DFT results

| crystal | symmetry | system | theory | remark | result | measured |
|---|---|---|---|---|---|---|
| Pb4ZnS3Se2 | I4mm | - | TASK | - | computed smallest direct gap 1.879 eV | - |
| BSi2As | I-42d | - | r2SCAN+rVV10 | - | computed smallest direct gap 0.235 eV | - |
| AgInTe2O8 | C2/m | +3% (001) biaxial strain, out-of-plane dimension fixed | r2SCANh | - | computed smallest direct gap 1.458 eV; energy relative to the unstrained cell 9.004 meV/atom; mean in-plane stress, positive in tension 3.241 GPa | - |
| Ba2LiAuAs2 (barium lithium gold arsenide) | P-6m2 | biaxial ε_∥ = +2%, (10-10) plane | HISS+SOC | - | energy relative to the unstrained cell 6.733 meV/atom; mean in-plane stress, positive in tension 1.912 GPa | - |
| BaScSe2 (barium scandium selenide) | R-3m | - | PBEsol | without LO-TO splitting | top optical phonon 226 cm-1 | - |
| Hg2SnPbAs4 | I-42m | on the lattice of Hg2SnGeAs4 | r2SCAN+SOC | - | density of states within about 0.2 eV of the Fermi level 0.092 states/eV per atom | - |
| MnPtCu2 | I4/mmm | +4.5% uniaxial strain along [110] | PBEsol | - | computed band gap 0.00 eV | - |
| MgI2 (magnesium iodide) | R-3m | - | AFQMC | - | cohesive energy 2.730 eV/atom | MgI2 (P-3m1): cohesive energy = 174.3 kcal/mol (298 K) |
| Co4HfNbSi4 (cobalt hafnium niobium silicide) | Cmmm | ε = +2.4% along [100], all other strain components zero | PBEsol | - | lowest optical phonon at the zone centre (negative if imaginary) 110.5 cm⁻¹ | - |
| Ta-Ti-W compound Ta2TiW3 | Cmmm | - | MACE-MPA-0 (machine-learned potential) | - | shear modulus (Hill average) 79.35 GPa; Young's modulus (Hill average) 214.9 GPa; Poisson's ratio (Hill average) 0.354; longitudinal speed of sound in a polycrystal 4.698 km/s; transverse speed of sound in a polycrystal 2.233 km/s; elastic Debye temperature 292.5 K | - |
| BeZn2SSe2 | Imm2 | - | r2SCAN | - | mean electronic relative permittivity 5.850; long-wavelength refractive index (mean over directions) 2.419 | - |
| In5AlN4As2 | P3m1 | - | r2SCAN | - | density of states within about 0.4 eV of the Fermi level 0.138 states/eV per atom | - |
| half-Heusler ZrIrSb | - | - | LDA | - | lowest optical phonon at the zone centre (negative if imaginary) 176.2 cm⁻¹ | - |
| KCaIrH6 (potassium calcium iridium hydride) | F-43m | - | r2SCAN | - | lowest optical phonon at the zone centre (negative if imaginary) 128.0 cm⁻¹; mean electronic relative permittivity 3.484; long-wavelength refractive index (mean over directions) 1.867; birefringence (extraordinary less ordinary index) 0.000 | - |
| La-Rh-Ga compound LaRhGa6 | P4/mmm | - | r2SCAN | - | energy of formation -0.61 eV/atom | - |
| Lu2SiS | R-3m | - | BEEF-vdW | without LO-TO splitting | top optical phonon 335 cm-1 | - |
| ErOF | P4/nmm | - | PBEsol | - | energy of formation -3.61 eV/atom | - |
| 2H delafossite YCuO2 | - | [0001] axis strained uniaxially by -1.6% | r2SCAN+D3(BJ)-ATM | - | lowest optical phonon at the zone centre (negative if imaginary) 30.08 cm⁻¹; mean electronic relative permittivity 4.678; long-wavelength refractive index (mean over directions) 2.163; birefringence (extraordinary less ordinary index) -0.171 | - |
| Sb2AsS2 | C2/m | - | rVV10 | - | computed band gap 0.16 eV | - |
| Rb2NaLiSe2 (rubidium sodium lithium selenide) | P-4m2 | - | PBEsol | - | lowest optical phonon at the zone centre (negative if imaginary) 58.62 cm⁻¹; mean electronic relative permittivity 4.074; long-wavelength refractive index (mean over directions) 2.018; birefringence (extraordinary less ordinary index) -0.027 | - |
| Sr4SeS2Te | Pmmm | - | PBEsol | - | bulk modulus 45 GPa | - |
| RuAl7 | P2/m | - | r2SCAN | - | density 3.962 g/cm³; mean distance to the nearest neighbour 2.669 Å; lattice constant a 4.706 Å; lattice constant b 2.910 Å; lattice constant c 8.996 Å; β of the conventional cell 99.51 ° | - |
| TaBiO5 (tantalum bismuth oxide) | P4/n | - | PBEsol | without LO-TO splitting | top optical phonon 769 cm-1 | - |
| Rb2MgZnSTe2 | Cm | - | DSH+SOC | - | computed smallest direct gap 3.619 eV | - |